Simulation summary

formula; space group; functional; reflectance (450 nm) [%]; reflectance (550 nm) [%]; reflectance (633 nm) [%]; reflectance (650 nm) [%]
ZrTiAl2; P4/mmm; DFT-r2SCAN; 49; 49; 51; 51